## InSb in F-43m, in tension along [111], other stresses relaxed
r²SCAN results
separation of the indium–antimony neighbours most extended by the load at 0% applied tensile strain: 2.840 Å
separation of the indium–antimony neighbours most extended by the load at 1% applied tensile strain: 2.854 Å
separation of the indium–antimony neighbours most extended by the load at 2.5% applied tensile strain: 2.877 Å
separation of the indium–antimony neighbours most extended by the load at 5% applied tensile strain: 2.919 Å
separation of the indium–antimony neighbours most extended by the load at 7.5% applied tensile strain: 2.970 Å
separation of the indium–antimony neighbours most extended by the load at 10% applied tensile strain: 3.027 Å